Simulation summary

With PBEsol, we obtain for Ni2AlAs (space group No. 26) a longest Al–X distance (X = first-shell neighbor) of 2.508 Å.
With r2SCAN, we obtain for Y2AlSi2 (space group Immm) a longest Al–X distance (X = first-shell neighbor) of 2.624 Å.
Calculations on Ga5AlN3Sb3 (space group Pm) (+2% biaxial strain in the (010) plane) with PBE yield a longest Al–X distance (X = first-shell neighbor) of 1.975 Å.
With PBEsol, we obtain for InAlO3 (space group Cm) (+0.8% biaxial strain in the (010) plane) a longest Al–X distance (X = first-shell neighbor) of 2.038 Å and a (010) out-of-plane strain of -0.393 %.
Calculations on WMoCu3Al3 (space group No. 25) (+1.6% [100] uniaxial strain) with PBE yield a longest Al–X distance (X = first-shell neighbor) of 2.864 Å and a strain averaged over the two transverse directions of -0.639 %.
With PBE, we obtain for In2AlAsSb2 (space group No. 6) ((010)-plane biaxial strain: +1%) a longest Al–X distance (X = first-shell neighbor) of 2.747 Å and a (010) out-of-plane strain of -0.604 %.
Calculations on RuCoCu4Al6 (space group P2/m) (at 1.5 GPa) with PBEsol yield a longest Al–X distance (X = first-shell neighbor) of 3.146 Å and a volume change of -1.099 %.
Calculations on AlBN2 (space group No. 26) with PBEsol yield a longest Al–X distance (X = first-shell neighbor) of 1.891 Å.